At the HSE06 with spin–orbit coupling level, In0.5Ga0.5P/In0.3125Al0.125Ga0.5625As0.625P0.375 on GaAs(001) shows a conduction band offset Ec(second layer) − Ec(first layer) of -0.116 eV, a valence band offset Ev(first layer) − Ev(second layer) of -0.322 eV, a calculated band gap Eg of the first layer of 1.94 eV and a calculated band gap Eg of the second layer of 1.50 eV. According to HSE06 with spin–orbit coupling, AlAs0.8125P0.1875/GaAs on GaAs(001) has a conduction band offset Ec(second layer) − Ec(first layer) of -0.00324 eV, a valence band offset Ev(first layer) − Ev(second layer) of -0.652 eV, a calculated band gap Eg of the first layer of 1.96 eV and a calculated band gap Eg of the second layer of 1.30 eV. At the HSE06 with spin–orbit coupling level, AlP/Al0.8125Ga0.1875P on GaP(001) shows a conduction band offset Ec(second layer) − Ec(first layer) of 0.110 eV, a valence band offset Ev(first layer) − Ev(second layer) of -0.106 eV, a calculated band gap Eg of the first layer of 2.20 eV and a calculated band gap Eg of the second layer of 2.21 eV. According to HSE06 with spin–orbit coupling, the Cd0.9375Zn0.0625Se/Hg0.6875Cd0.25Mg0.0625Se interface on Zn0.125Cd0.875Se(001) has a conduction band offset Ec(second layer) − Ec(first layer) of -0.756 eV, a valence band offset Ev(first layer) − Ev(second layer) of -0.349 eV, a calculated band gap Eg of the first layer of 1.41 eV and a calculated band gap Eg of the second layer of 0.303 eV. According to HSE06 with spin–orbit coupling, the Ge/Ge0.78125Si0.21875 interface on Ge0.78125Si0.21875(001) has a conduction band offset Ec(second layer) − Ec(first layer) of -0.000307 eV, a valence band offset Ev(first layer) − Ev(second layer) of 0.225 eV, a calculated band gap Eg of the first layer of 0.708 eV and a calculated band gap Eg of the second layer of 0.933 eV. According to a dielectric-dependent hybrid with spin–orbit coupling, β-Al0.75Ga1.25O3/β-Al0.25Ga1.75O3 on β-Ga2O3(−201) has a conduction band offset Ec(second layer) − Ec(first layer) of -0.402 eV, a calculated band gap Eg of the first layer of 5.73 eV and a calculated band gap Eg of the second layer of 5.25 eV. According to HSE06 with spin–orbit coupling, the In0.3125Ga0.6875P0.1875Sb0.8125/InSb0.5625P0.4375 interface on GaSb(001) has a conduction band offset Ec(second layer) − Ec(first layer) of -0.176 eV, a valence band offset Ev(first layer) − Ev(second layer) of 0.119 eV, a calculated band gap Eg of the first layer of 0.433 eV and a calculated band gap Eg of the second layer of 0.376 eV. At the HSE06 with spin–orbit coupling level, GaAs/Al0.5Ga0.5As0.9375P0.0625 on GaAs(001) shows a conduction band offset Ec(second layer) − Ec(first layer) of 0.329 eV, a valence band offset Ev(first layer) − Ev(second layer) of 0.317 eV, a calculated band gap Eg of the first layer of 1.30 eV and a calculated band gap Eg of the second layer of 1.95 eV. At the HSE06 with spin–orbit coupling level, the MgSe0.8125S0.1875/ZnTe0.5625Se0.4375 interface on ZnTe0.5625Se0.4375(001) shows a conduction band offset Ec(second layer) − Ec(first layer) of -0.119 eV, a valence band offset Ev(first layer) − Ev(second layer) of -1.59 eV, a calculated band gap Eg of the first layer of 3.60 eV and a calculated band gap Eg of the second layer of 1.89 eV. At the HSE06 with spin–orbit coupling level, GaAs/GaAs0.625Sb0.375 on GaAs(001) shows a conduction band offset Ec(second layer) − Ec(first layer) of 0.103 eV, a valence band offset Ev(first layer) − Ev(second layer) of -0.549 eV, a calculated band gap Eg of the first layer of 1.30 eV and a calculated band gap Eg of the second layer of 0.859 eV. At the HSE06 with spin–orbit coupling level, the GaAs/AlP0.6875As0.3125 interface on GaAs(001) shows a conduction band offset Ec(second layer) − Ec(first layer) of -0.221 eV, a valence band offset Ev(first layer) − Ev(second layer) of 0.798 eV, a calculated band gap Eg of the first layer of 1.30 eV and a calculated band gap Eg of the second layer of 1.88 eV. According to HSE06 with spin–orbit coupling, the In0.75Al0.125Ga0.125As/Al0.125In0.875As interface on In0.625Al0.375As(001) has a conduction band offset Ec(second layer) − Ec(first layer) of -0.00690 eV, a valence band offset Ev(first layer) − Ev(second layer) of -0.0375 eV, a calculated band gap Eg of the first layer of 0.637 eV and a calculated band gap Eg of the second layer of 0.592 eV. According to a dielectric-dependent hybrid with spin–orbit coupling, the β-Ga1.25Al0.75O3/β-Ga1.75In0.25O3 interface on β-Ga2O3(001) has a conduction band offset Ec(second layer) − Ec(first layer) of -0.815 eV, a calculated band gap Eg of the first layer of 5.71 eV and a calculated band gap Eg of the second layer of 4.86 eV. At the HSE06 with spin–orbit coupling level, In0.5Ga0.5P/In0.5Al0.0625Ga0.4375As0.3125P0.6875 on GaAs(001) shows a conduction band offset Ec(second layer) − Ec(first layer) of -0.130 eV, a valence band offset Ev(first layer) − Ev(second layer) of -0.203 eV, a calculated band gap Eg of the first layer of 1.94 eV and a calculated band gap Eg of the second layer of 1.61 eV. At the HSE06 with spin–orbit coupling level, Si0.375Ge0.5Sn0.125/Si0.375Ge0.625 on Ge(001) shows a conduction band offset Ec(second layer) − Ec(first layer) of -0.194 eV, a valence band offset Ev(first layer) − Ev(second layer) of 0.106 eV, a calculated band gap Eg of the first layer of 0.807 eV and a calculated band gap Eg of the second layer of 0.719 eV. According to HSE06 with spin–orbit coupling, the GaSb0.375As0.625/In0.5625Al0.25Ga0.1875As interface on InP(001) has a conduction band offset Ec(second layer) − Ec(first layer) of -0.146 eV, a valence band offset Ev(first layer) − Ev(second layer) of 0.491 eV, a calculated band gap Eg of the first layer of 0.637 eV and a calculated band gap Eg of the second layer of 0.981 eV. According to HSE06 with spin–orbit coupling, the InAs0.1875P0.6875Sb0.125/GaSb interface on GaSb(001) has a conduction band offset Ec(second layer) − Ec(first layer) of 0.565 eV, a valence band offset Ev(first layer) − Ev(second layer) of -0.576 eV, a calculated band gap Eg of the first layer of 0.600 eV and a calculated band gap Eg of the second layer of 0.589 eV. At the HSE06 with spin–orbit coupling level, the GaP0.125As0.875/Ga0.3125In0.6875P interface on GaAs(110) shows a conduction band offset Ec(second layer) − Ec(first layer) of -0.00641 eV, a valence band offset Ev(first layer) − Ev(second layer) of 0.313 eV, a calculated band gap Eg of the first layer of 1.39 eV and a calculated band gap Eg of the second layer of 1.69 eV. According to HSE06 with spin–orbit coupling, the InP/InP0.5625As0.4375 interface on InP(001) has a conduction band offset Ec(second layer) − Ec(first layer) of -0.199 eV, a valence band offset Ev(first layer) − Ev(second layer) of -0.289 eV, a calculated band gap Eg of the first layer of 1.38 eV and a calculated band gap Eg of the second layer of 0.896 eV. At the HSE06 with spin–orbit coupling level, In0.25Ga0.75As0.5625P0.4375/In0.25Al0.125Ga0.625As on In0.125Al0.875As(001) shows a conduction band offset Ec(second layer) − Ec(first layer) of -0.113 eV, a valence band offset Ev(first layer) − Ev(second layer) of -0.125 eV, a calculated band gap Eg of the first layer of 1.35 eV and a calculated band gap Eg of the second layer of 1.11 eV. At the HSE06 with spin–orbit coupling level, the In0.1875Ga0.8125As0.3125P0.6875/In0.1875Al0.8125As0.3125P0.6875 interface on GaAs(001) shows a conduction band offset Ec(second layer) − Ec(first layer) of -0.231 eV, a valence band offset Ev(first layer) − Ev(second layer) of 0.474 eV, a calculated band gap Eg of the first layer of 1.74 eV and a calculated band gap Eg of the second layer of 1.99 eV. According to a dielectric-dependent hybrid with spin–orbit coupling, the SrZrO3/KNb0.5Ta0.5O3 interface on SrZrO3(001) (remark: this method failed a lab check: barrier for electrons) has a conduction band offset Ec(second layer) − Ec(first layer) of -2.19 eV. At the HSE06 with spin–orbit coupling level, the In0.25Al0.1875Ga0.5625As/Al0.875Ga0.125As0.75Sb0.25 interface on GaAs(001) shows a conduction band offset Ec(second layer) − Ec(first layer) of 0.132 eV, a valence band offset Ev(first layer) − Ev(second layer) of 0.0168 eV, a calculated band gap Eg of the first layer of 1.26 eV and a calculated band gap Eg of the second layer of 1.41 eV. At the HSE06 with spin–orbit coupling level, InP/InAs0.875P0.125 on InP(001) shows a conduction band offset Ec(second layer) − Ec(first layer) of -0.408 eV, a valence band offset Ev(first layer) − Ev(second layer) of -0.529 eV, a calculated band gap Eg of the first layer of 1.38 eV and a calculated band gap Eg of the second layer of 0.447 eV. At the HSE06 with spin–orbit coupling level, the In0.75Ga0.25As0.75Sb0.25/Ga0.25Al0.75Sb interface on InAs(001) shows a conduction band offset Ec(second layer) − Ec(first layer) of 1.26 eV, a valence band offset Ev(first layer) − Ev(second layer) of -0.0809 eV, a calculated band gap Eg of the first layer of 0.137 eV and a calculated band gap Eg of the second layer of 1.31 eV. According to HSE06 with spin–orbit coupling, the Ga0.4375Al0.5625P/In0.3125Al0.5Ga0.1875As0.25P0.75 interface on AlP(001) has a conduction band offset Ec(second layer) − Ec(first layer) of -0.0124 eV, a valence band offset Ev(first layer) − Ev(second layer) of -0.336 eV, a calculated band gap Eg of the first layer of 2.21 eV and a calculated band gap Eg of the second layer of 1.87 eV. According to HSE06 with spin–orbit coupling, the In0.1875Al0.0625Ga0.75As/GaSb0.125As0.875 interface on GaAs(001) has a conduction band offset Ec(second layer) − Ec(first layer) of 0.103 eV, a valence band offset Ev(first layer) − Ev(second layer) of -0.168 eV, a calculated band gap Eg of the first layer of 1.12 eV and a calculated band gap Eg of the second layer of 1.06 eV. According to HSE06 with spin–orbit coupling, In0.5Ga0.5P/In0.25Al0.75As0.25P0.75 on In0.25Al0.75As0.25P0.75(001) has a conduction band offset Ec(second layer) − Ec(first layer) of -0.173 eV, a valence band offset Ev(first layer) − Ev(second layer) of 0.263 eV, a calculated band gap Eg of the first layer of 1.96 eV and a calculated band gap Eg of the second layer of 2.05 eV. At the a dielectric-dependent hybrid with spin–orbit coupling level, the KTaO3/SrTi0.5Sn0.5O3 interface on SrTiO3(001) (remark: this method failed a lab check: barrier for electrons) shows a conduction band offset Ec(second layer) − Ec(first layer) of 1.33 eV. According to HSE06 with spin–orbit coupling, the InAs/GaSb0.9375As0.0625 interface on GaSb(001) has a conduction band offset Ec(second layer) − Ec(first layer) of 0.783 eV, a valence band offset Ev(first layer) − Ev(second layer) of -0.546 eV, a calculated band gap Eg of the first layer of 0.263 eV and a calculated band gap Eg of the second layer of 0.500 eV. At the HSE06 with spin–orbit coupling level, In0.5625Ga0.4375As0.625P0.375/Al0.1875Ga0.8125As on GaAs(001) shows a conduction band offset Ec(second layer) − Ec(first layer) of 0.343 eV, a valence band offset Ev(first layer) − Ev(second layer) of 0.109 eV, a calculated band gap Eg of the first layer of 1.08 eV and a calculated band gap Eg of the second layer of 1.53 eV. According to HSE06 with spin–orbit coupling, the Ga0.875Al0.125N/Ga0.625Al0.375N interface on AlN(0001) has a conduction band offset Ec(second layer) − Ec(first layer) of 0.312 eV, a calculated band gap Eg of the first layer of 3.58 eV and a calculated band gap Eg of the second layer of 4.13 eV.